DFT results

Cs5RbCl6 (space group #10) by DFT (PBE) -> G_Hill 7.89 GPa, modulus of elasticity (Hill average) 20.18 GPa
Cd3SeTe2 (space group P3m1), -3.6% uniaxial strain along [0001], other dimensions held by DFT (LDA) -> strain energy 10.59 meV/atom, axial stress under uniaxial loading (tensile positive) -2.872 GPa
ordered GaAs0.75Sb0.25 (space group #8), +1.5% isotropic strain within the (001) plane by DFT (PBEsol) -> strain energy 3.642 meV/atom, mean in-plane stress σ∥ (positive = tensile) 1.655 GPa
L12 Ni3Ga by MS2 -> magnetization M 0.26 μ_B/atom; vs expt.: Ni3Ga (Pm-3m): saturation moment per atom 0.029 μB (doped with 0.1 at.% Fe; printed per Fe atom, magnetization)
MoSe2, sheet by PBE0@PBE -> valence band maximum below the vacuum level 5.86 eV
EuAl2Si2 (space group P-3m1), +1.5% uniaxial strain along [0001] by DFT (LDA) (remark: doubtful) -> density of electronic states g(E) within roughly 0.2 eV on either side of the Fermi level 0.212 states/eV per atom, spin polarisation of the electronic states near the Fermi level 31.60 %
Ge5HfN8 (space group #82) by DFT (PBE) -> density ρ 6.238 g/cm3, mean nearest-neighbour (NN) spacing 1.882 Å, unit-cell parameter a 7.044 Å, c-axis lattice parameter 7.013 Å, Hf-site bond length averaged over the 4 nearest neighbours 2.021 Å
TbIn2Ga (space group #225) by DFT (PBEsol) -> magnetization M 1.44 μ_B/atom